rev-vdW-DF2 gives WSeTe in P6_3mc, no. 186 an effective mass of electrons of 0.46 m_0.
r2SCAN meta-GGA predicts that KRbSn2O3 in R-3m, no. 166 has an effective mass of electrons of 0.30 m_0.
DFT-LDA predicts that an ultrathin sheet of Sn2SSe in Amm2, no. 38 (1 layer thick) has an effective mass of electrons of 0.10 m_0.
DFT-LDA predicts that an ultrathin sheet of CdI2-type MgI2 (4-layer-thick film) (remark: doubtful: differences from other cells or methods may come from unequal k-meshes, smearings or other settings) has an effective mass of electrons of 0.23 m_0.
LAK gives Al4As2PSb in Cm, no. 8 (remark: doubtful) an effective mass of electrons of 0.37 m_0.
DFT (PBE) gives CsK3Ag2SbBi in Pm, no. 6 an effective mass of electrons of 0.21 m_0.
r2SCAN meta-GGA predicts that Tl3NSeS2 in Cm, no. 8 has an effective mass of electrons of 0.55 m_0.
DFT (PBE) gives SnSiO4 in C2, no. 5 an effective mass of electrons of 0.63 m_0.
DFT-LDA predicts that Sn2SiGeO8 in Pmmm has an effective mass of electrons of 0.22 m_0.
DFT (PBE) gives MoWO6 in P4mm, no. 99 (remark: doubtful: the gap is so narrow that the bands may be inverted) an effective mass of electrons of 0.23 m_0.
DFT (PBEsol) predicts that Y3InAlN5 in Imm2, no. 44 has an effective mass of electrons of 0.31 m_0.
rev-vdW-DF2 gives an ultrathin sheet of GeSn2S3Se3 in Cm, no. 8 (2-layer-thick film) an effective mass of electrons of 0.34 m_0.